Calculated properties

[PBEsol] CdAuLaSb2 in P3m1, No. 156: compression modulus = 56 GPa
[MACE-MPA-0 (machine-learned potential)] Sn3In3Ni2Sr2 in C2, No. 5: compression modulus = 53 GPa
[MACE-MPA-0 (machine-learned potential)] In2AgAuCu in P3m1, No. 156: compression modulus = 69 GPa
[HSE06] PbPd7 in I4/mmm, No. 139: compression modulus = 158 GPa
[PET-OMAD-S (machine-learned potential)] BiAuCa2 in Fm-3m, No. 225: compression modulus = 46 GPa
[MACE-MPA-0 (machine-learned potential)] Cu4RhNb in F-43m, No. 216: compression modulus = 189 GPa
[HSE06] Sc3CdC in Pm-3m, No. 221: compression modulus = 99 GPa
[PBEsol] KRbCaZn2Se4 in Cm: compression modulus = 28 GPa
[PET-OMat-S (machine-learned potential)] SrRuZn in P-6m2: compression modulus = 57 GPa
[PBEsol] RhCu2Al in P4/mmm: compression modulus = 185 GPa
[MACE-MPA-0 (machine-learned potential)] HfY2Mg3 in P4/mmm, No. 123: compression modulus = 48 GPa
[MACE-MPA-0 (machine-learned potential)] TaV2Si2 in P4/mbm, No. 127: compression modulus = 196 GPa
[PET-OMAD-S (machine-learned potential)] TaZn2 in I4/mmm: compression modulus = 141 GPa
[PBEsol] TlAsTe2 in R3m, No. 160: compression modulus = 39 GPa
[PET-OMat-S (machine-learned potential)] InIr2Sr2Si in P4mm, No. 99: compression modulus = 45 GPa
[PET-OMAD-S (machine-learned potential)] L12 AlCu3: compression modulus = 137 GPa
[PET-OMat-S (machine-learned potential)] Ta3MnRh4 in I4/mmm: compression modulus = 211 GPa
[PBEsol] Ga3RhLa in I4mm, No. 107: compression modulus = 95 GPa
[HSE06] Zn2AgY3 in P4/mmm, No. 123: compression modulus = 63 GPa
[PBEsol] ordered Sr0.5Ca0.5O2 in P2/c, No. 13: compression modulus = 86 GPa
[PET-OMAD-S (machine-learned potential)] Zn2Hg2CdTe5 in Imm2, No. 44: compression modulus = 43 GPa
[PET-OMAD-S (machine-learned potential)] MoTaSi in Fmmm, No. 69: compression modulus = 213 GPa
[PBEsol] ordered Zr0.25Ti0.75Si in Cm, No. 8 (remark: doubtful: it relaxed to a cell whose proportions differ from the given one's by over 8%): compression modulus = 152 GPa
[MACE-MPA-0 (machine-learned potential)] ZnSr2AsSb in P21/m, No. 11: compression modulus = 30 GPa
[MACE-MPA-0 (machine-learned potential)] NbTa2ZrSi2 in Cm, No. 8: compression modulus = 202 GPa
[PET-OMat-S (machine-learned potential)] Ga2CuPt in I-4m2, No. 119: compression modulus = 129 GPa
[PBEsol] Zr4Si4SeS3 in I4mm, No. 107: compression modulus = 131 GPa
[PBEsol] GaZn2Lu3 in P4/mmm, No. 123: compression modulus = 76 GPa
[MACE-MPA-0 (machine-learned potential)] AgWTaTi in P4mm, No. 99: compression modulus = 150 GPa
[PBEsol] ordered TaSi0.5Ge0.5 in Cmmm, No. 65: compression modulus = 184 GPa
[PET-OMAD-S (machine-learned potential)] Ge5SnS4Se2 in P-3m1: compression modulus = 65 GPa
[PET-OMAD-S (machine-learned potential)] rhombohedral Bi: compression modulus = 34 GPa; vs measured: bulk modulus 30 GPa